Simulation summary

delta-Al3FeSi2 [Pbcn] by DFT (r2SCAN) → magnetic moment 0.0 μB per atom
Cr8Mn [I4/mmm] by DFT-PBEsol (remark: the magnetic order is undecided) → magnetic moment 0.0 μB per atom